formula, symmetry, functional, density of states at the Fermi energy including spin-orbit interaction [per eV per atom]
Ca2AuSb, Amm2, r2SCAN+rVV10, 0.30